Computed values

* tetragonal (P42/nmc) HfO2:Cd with Cd at a cation-site fraction of 6.25% and compensating V_O at an O-site fraction of 3.12%, zero external stress, random alloy modelled by one Hf30Cd2O62 SQS: DFT-HSE06 (remark: not checked against measurements; the tetragonal cell is distorted, and is tetragonal only on average) mean optical permittivity 4.38
* tetragonal (P42/nmc) HfO2 with Y on 6.25% of the cation sites and compensating vacancies on 1.56% of the O sites, clamped to the polar phase's (001) plane at +3% biaxial strain, in its own lowest orientation, one quasi-random Hf30Y2O63 cell: DFT-PBEsol (remark: not checked against measurements; the tetragonal cell is distorted, and is tetragonal only on average) mean optical permittivity 4.87
* tetragonal (P42/nmc) HfO2 with Ce on 12.5% of the cation sites, stress-free, one quasi-random Hf28Ce4O64 cell: DFT-PBEsol (remark: not checked against measurements; the tetragonal cell is distorted, and is tetragonal only on average) mean optical permittivity 5.56
* tetragonal P42/nmc ZrO2 co-doped with Nb on 12.5% of cation sites and N on 6.25% of anion sites, zero external stress, random alloy modelled by one Zr28Nb4O60N4 SQS: DFT-PBEsol (remark: not checked against measurements; the tetragonal cell is distorted, and is tetragonal only on average) mean optical permittivity 5.97
* tetragonal P42/nmc HfO2 co-doped with Gd on 6.25% of cation sites and F on 3.12% of anion sites, zero external stress, random alloy modelled by one Hf30Gd2O62F2 SQS: DFT-r2SCAN (remark: not checked against measurements; the tetragonal cell is distorted, and is tetragonal only on average) mean optical permittivity 4.62
* monoclinic (P21/c) Hf0.5Zr0.5O2 with Pb on 6.25% of the cation sites and compensating vacancies on 3.12% of the O sites, stress-free, one quasi-random Hf15Zr15Pb2O62 cell: DFT-r2SCAN (remark: not checked against measurements) mean optical permittivity 4.85
* tetragonal P42/nmc HfO2 co-doped with Sc on 12.5% of cation sites and F on 6.25% of anion sites, zero external stress, random alloy modelled by one Hf28Sc4O60F4 SQS: DFT-r2SCAN (remark: not checked against measurements; the tetragonal cell is distorted, and is tetragonal only on average) mean optical permittivity 4.55
* monoclinic (P21/c) Hf0.5Zr0.5O2 with La on 12.5% of the cation sites, Si on 6.25% of the cation sites and compensating vacancies on 3.12% of the O sites, stress-free, one quasi-random Hf13Zr13La4Si2O62 cell: DFT-PBEsol (remark: not checked against measurements) mean optical permittivity 4.90
* tetragonal (P42/nmc) Hf0.5Zr0.5O2:Y with Y at a cation-site fraction of 12.5% and compensating V_O at an O-site fraction of 3.12%, on a (111) polar-phase template at 0% epitaxial strain, in its own energetically favored orientation, one Hf14Zr14Y4O62 quasirandom configuration: DFT-PBEsol (remark: not checked against measurements; the tetragonal cell is distorted, and is tetragonal only on average) mean optical permittivity 5.20
* monoclinic (P21/c) ZrO2 with Al on 6.25% and Ce on 3.12% of cation sites and compensating vacancies on 1.56% of O sites, zero external stress, random alloy modelled by one Zr29Al2CeO63 SQS: DFT (LDA) (remark: not checked against measurements) mean optical permittivity 5.28
* Si-doped tetragonal ZrO2 (P42/nmc) with 6.25% of the cation sites substituted, zero external stress, random alloy modelled by one Zr30Si2O64 SQS: DFT (LDA) (remark: not checked against measurements) mean optical permittivity 5.46
* polar orthorhombic (Pca21) HfO2 with Zr on 50% of the cation sites, stress-free, one quasi-random Hf16Zr16O64 cell: DFT (LDA) (remark: not checked against measurements) mean optical permittivity 5.33
* monoclinic (P21/c) Hf0.5Zr0.5O2 with Y on 6.25% and Ge on 3.12% of cation sites and compensating vacancies on 1.56% of O sites, zero external stress, random alloy modelled by one Zr15Hf14Y2GeO63 SQS: DFT-HSE06 (remark: not checked against measurements) mean optical permittivity 4.29
* monoclinic (P21/c) ZrO2 where Ta occupies 3.12% of the cation sites and N occupies 1.56% of the anion sites, zero external stress, random alloy modelled by one Zr31TaO63N SQS: DFT (LDA) (remark: not checked against measurements) mean optical permittivity 5.39
* polar o-Hf0.5Zr0.5O2 with 12.5% of the cations replaced by La and 3.12% of the O sites left vacant as compensation, zero external stress, random alloy modelled by one Hf14Zr14La4O62 SQS: DFT-r2SCAN (remark: not checked against measurements) mean optical permittivity 4.78
* barium and molybdenum co-doped HfO2, monoclinic P21/c polymorph, 6.25% and 6.25% of cation sites respectively, zero external stress, random alloy modelled by one Hf28Ba2Mo2O64 SQS: DFT-r2SCAN (remark: not checked against measurements) mean optical permittivity 4.68